1. Ta5Ga2C3 (#166): r²SCAN energy of formation -0.63 eV/atom
2. HfNb3Mo2Ge4 (#38): r2SCAN+rVV10 (remark: doubtful: it includes the strain energy of another functional's geometry) energy of formation -0.41 eV/atom
3. Fe7Pt (#47): HSE06 (remark: doubtful: it includes the strain energy of another functional's geometry) energy of formation -0.13 eV/atom
4. In7AsSb6 (#119): rev-vdW-DF2 (remark: doubtful: it includes the strain energy of another functional's geometry) energy of formation -0.08 eV/atom
5. wilkmanite (Ni3Se4): r²SCAN energy of formation -0.32 eV/atom
6. Ru2PtAl4 (#166): optB86b-vdW energy of formation -0.63 eV/atom
7. ScMn2 (#227): LDA (remark: doubtful) energy of formation -0.18 eV/atom
8. GeSiC2 (#160): OFR2 (remark: doubtful: it includes the strain energy of another functional's geometry) energy of formation 0.60 eV/atom
9. CdSiAsP (#24): BEEF-vdW energy of formation -0.14 eV/atom
10. Ag2CdSnSe3Te (Cm): r²SCAN energy of formation -0.37 eV/atom
11. ScPdSb2 (P4/nmm): PBEsol+D3(BJ) energy of formation -0.77 eV/atom
12. PtLi7 (#225): r²SCAN energy of formation -0.17 eV/atom